First-principles data

When the TS for inward diffusion of Si at Al-terminated Al3Ti(110) (1.4 Si atoms/nm², between its most stable site up to 2.15 Å deep and that 2.15 to 5 Å deep) is calculated with rev-vdW-DF2 (remark: the saddle leads to a state with a displaced host atom), the maximum host-atom displacement is 4.74 Å and the lattice distortion energy of the host is 3.65 eV.
When subsurface interstitial O under the Pd(111) surface (the most weakly bound atom of an adsorbed layer of 10.1 O atoms/nm² (6 per cell), with the others left on the surface, most stable site up to 2.15 Å deep) is calculated with rev-vdW-DF2 (remark: a host atom moved far off its site; metastable, as a structure with a displaced host atom lies lower), the largest atomic displacement in the host lattice caused by all the cell's oxygen atoms together is 1.36 Å and the lattice distortion energy of the host per cell, induced by all O atoms together is 2.29 eV.
When the transition state for diffusion of N into the Si-terminated hexagonal MoSi2(10-11) surface (the most weakly bound atom of an adsorbed layer of 5.6 N atoms/nm² (4 per cell), with the others left on the surface, between its most stable site up to 2.15 Å deep and that 2.15 to 4.3 Å deep) is calculated with rev-vdW-DF2 (remark: the layer reconstructs the surface, and other reconstructions may be lower), the largest atomic displacement in the host lattice caused by all the cell's nitrogen atoms together is 1.25 Å and the lattice distortion energy of the host per cell, induced by all N atoms together is 4.09 eV.
When subsurface interstitial P under the Si/Ti-terminated C54-TiSi2(131) surface (axes a < b < c, 1.4 P atoms/nm², most stable site 2.15 to 4.3 Å deep) is calculated with rev-vdW-DF2 (remark: metastable, as a structure with a displaced host atom lies over 1 eV lower), the maximum host-atom displacement is 1.09 Å and the lattice distortion energy of the host is 2.98 eV.
We ran rev-vdW-DF2 on Ru(10-10) with subsurface interstitial F (1.4 F atoms/nm², most stable site up to 2.15 Å deep) (remark: a host atom moved far off its site) and found that its maximum host-atom displacement is 1.41 Å and its lattice distortion energy of the host is 2.65 eV.
When B in a subsurface interstitial site below the Ni-terminated (100) face of Ni2Si in the δ phase (axes b < a < c, 1.9 B atoms/nm², most stable site 2.15 to 4.3 Å deep) is calculated with rev-vdW-DF2 (remark: a host atom moved far off its site; metastable, as a structure with a displaced host atom lies lower), the maximum host-atom displacement is 1.42 Å and the lattice distortion energy of the host is 1.16 eV.
We ran rev-vdW-DF2 on the Cl adatom on Ti(0001) (1.9 Cl atoms/nm², most stable site) (remark: magnetic, but relaxed without spin) and found that its maximum host-atom displacement is 0.11 Å and its lattice distortion energy of the host is 0.07 eV.
When atomic H on the TiN(100) surface (the most weakly bound atom of an adsorbed layer of 9.8 H atoms/nm² (7 per cell), with the others left on the surface, most stable site) is calculated with rev-vdW-DF2 (remark: metastable, as a structure with two adatoms bonded lies lower), the largest atomic displacement in the host lattice caused by all the cell's hydrogen atoms together is 0.24 Å and the lattice distortion energy of the host per cell, induced by all H atoms together is 1.14 eV.
When interstitially dissolved O in the subsurface region of RuAl(110) terminated by Al and Ru (1.3 O atoms/nm², most stable site 2.15 to 4.3 Å deep) is calculated with rev-vdW-DF2, the maximum host-atom displacement is 0.32 Å and the lattice distortion energy of the host is 1.11 eV.
When atomic N on the Pt(111) surface (the most weakly bound atom of an adsorbed layer of 10.6 N atoms/nm² (5 per cell), with the others left on the surface, most stable site) is calculated with rev-vdW-DF2 (remark: metastable, as a structure with two adatoms bonded lies lower), the largest atomic displacement in the host lattice caused by all the cell's nitrogen atoms together is 0.48 Å and the lattice distortion energy of the host per cell, induced by all N atoms together is 0.60 eV.
When an interstitial F atom beneath the NiSi2(111) surface with Si termination (the most weakly bound atom of an adsorbed layer of 5.9 F atoms/nm² (3 per cell), with the others left on the surface, most stable site up to 2.58 Å deep) is calculated with rev-vdW-DF2, the largest atomic displacement in the host lattice caused by all the cell's fluorine atoms together is 0.91 Å and the lattice distortion energy of the host per cell, induced by all F atoms together is 2.28 eV.
When subsurface interstitial H under the Al-terminated γ-TiAl(110) surface (indices of the four-atom cell, 1.5 H atoms/nm², most stable site 2.15 to 5 Å deep) is calculated with rev-vdW-DF2, the maximum host-atom displacement is 0.07 Å and the lattice distortion energy of the host is 0.04 eV.
When W(100) with subsurface interstitial Si (1.2 Si atoms/nm², most stable site 2.15 to 4.3 Å deep) is calculated with rev-vdW-DF2 (remark: metastable, as a structure with a displaced host atom lies over 1 eV lower), the maximum host-atom displacement is 0.58 Å and the lattice distortion energy of the host is 5.49 eV.
We ran rev-vdW-DF2 on subsurface interstitial H under the Rh(100) surface (the most weakly bound atom of an adsorbed layer of 10.4 H atoms/nm² (6 per cell), with the others left on the surface, most stable site up to 2.15 Å deep) and found that its largest atomic displacement in the host lattice caused by all the cell's hydrogen atoms together is 0.13 Å and its lattice distortion energy of the host per cell, induced by all H atoms together is 0.20 eV.
We ran rev-vdW-DF2 on S adsorbed on Al/Rh-terminated RhAl(110) (1.3 S atoms/nm², most stable site) and found that its maximum host-atom displacement is 0.17 Å and its lattice distortion energy of the host is 0.24 eV.
We ran rev-vdW-DF2 on interstitially dissolved N in the subsurface region of NiSi(010) terminated by Ni and Si (axes b < a < c, the most weakly bound atom of an adsorbed layer of 5.2 N atoms/nm² (3 per cell), with the others left on the surface, most stable site 2.15 to 4.3 Å deep) and found that its largest atomic displacement in the host lattice caused by all the cell's nitrogen atoms together is 0.54 Å and its lattice distortion energy of the host per cell, induced by all N atoms together is 1.66 eV.
When an interstitial O atom beneath the ScSi(010) surface with Sc termination (axes c < a < b, the most weakly bound atom of an adsorbed layer of 10.3 O atoms/nm² (6 per cell), with the others left on the surface, most stable site up to 2.15 Å deep) is calculated with rev-vdW-DF2 (remark: a whole plane shifted sideways, so it may depend on the slab's size; metastable, as a structure with another adatom moved lies lower), the largest atomic displacement in the host lattice caused by all the cell's oxygen atoms together is 1.30 Å and the lattice distortion energy of the host per cell, induced by all O atoms together is 3.92 eV.